First-principles data

W₂OF₈ in C2/m; r²SCAN+rVV10; lattice constant a: 5.881 Å; lattice constant b: 8.685 Å; lattice constant c: 6.520 Å